First-principles data

TmIr3B2 (space group #191) by r²SCAN + SOC (remark: The undoped crystal's own electrons and holes change the coefficient by 10 μV/K or more up to 10²¹ per cm³ at 300 K, up to 10²¹ at 600 K and up to 10²¹ at 900 K, and the second set's often at heavier doping and lower temperature too. Those values, of which some even have their sign reversed, hang on the overlap, and on giving electrons and holes the same relaxation time. r2SCAN can close a real gap. In the DFT code and without spin-orbit coupling, HSE06 gives these bands no gap) → intrinsic conductivity per unit relaxation time (σ/τ) at room temperature 350 ×10¹⁸ per Ω m s, intrinsic conductivity per unit relaxation time (σ/τ) at T = 600 K 360 ×10¹⁸ per Ω m s, intrinsic conductivity per unit relaxation time (σ/τ) at T = 900 K 360 ×10¹⁸ per Ω m s
Mg4Te3S (space group Pmm2), holes by HSE06 + SOC → thermoelectric power at room temperature and a carrier density of 1e+18 cm⁻³ 543 uV/K, thermoelectric power at room temperature and a carrier density of 1e+19 cm⁻³ 344 uV/K, thermoelectric power at room temperature and a carrier density of 1e+20 cm⁻³ 148 uV/K, thermoelectric power at room temperature and a carrier density of 1e+21 cm⁻³ 20 uV/K